HSE06 gives LiCdPSe4 (I-4) a calculated direct band gap of 3.139 eV.

MS2 predicts that rhombohedral ordered W0.5Mo0.5O3 (R3m) (under uniaxial strain of +2% in the [0001] direction, other dimensions fixed) has a calculated direct band gap of 2.520 eV.

HSE06 gives CsNaS (P63/mmc) a calculated direct band gap of 3.139 eV.

HSE06 gives orthorhombic HgS (Pmmn) a calculated direct band gap of 0.678 eV. As measured, HgS (P3121) has a band gap of 2.1 eV (red form).

HSE06 predicts that tetragonal InAl4Sb3As2 (I-4m2) has a calculated direct band gap of 1.614 eV, an orientationally averaged effective hole mass (harmonic average) of 0.200 mₑ, an isotropic shear modulus μ (Hill approximation) of 34.04 GPa, an E_VRH of 85.82 GPa, an elastic stiffness constant C11 of 111.7 GPa and an elastic stiffness constant C12 of 24.07 GPa.

r²SCAN+rVV10 gives W3MoSe2Te6 (P3m1) (+1.2% uniaxial strain along [1-100]) a calculated direct band gap of 0.317 eV.

DD-RSH-CAM+SOC gives monoclinic Sr4CdHgAs4 (Cm) (-1% (001) biaxial strain) a calculated direct band gap of 0.900 eV.

vdW-DF3-opt2 gives tetragonal MgPb2Zn2Se5 (I-4m2) a calculated direct band gap of 1.041 eV.

B3PW91 gives tetragonal Ga2Se2Te (I41md) (+1% [001] uniaxial strain) a calculated direct band gap of 2.912 eV.

r²SCAN gives rhombohedral Zn3Ga2Se6 (R3) a calculated direct band gap of 1.723 eV.

LDA gives LiF (Fm-3m) a calculated direct band gap of 9.291 eV. When it is measured, the band gap is 13.6 eV (NaCl structure).

HSE06 predicts that tetragonal K2BeGeTe4 (I-4) (+1% (001) biaxial strain) has a calculated direct band gap of 2.076 eV.

HSE06+D3 gives Bi2Se2IBr (Pm) (+2.4% uniaxial strain along [001]) a calculated direct band gap of 2.226 eV, a strain energy of 1.893 meV per atom and a uniaxial stress (tension positive) of 0.685 GPa.

PBEsol predicts that monoclinic BeZnCd4Se6 (Cm) has a calculated direct band gap of 1.007 eV.

DD-r²SCANH+SOC gives RbKCsTiOF5 (Imm2) a calculated direct band gap of 9.306 eV.

BEEF-vdW gives monoclinic BiSAt (P21/m) (+1.5% [100] uniaxial strain) a calculated direct band gap of 1.643 eV.